First-principles data

PBEsol gives TaMo2 (space group P-3m1) a bulk modulus of 258 GPa. PBE gives GeSi₇ (space group P4̄3m) (remark: without LO-TO splitting) a top optical phonon of 490 cm-1.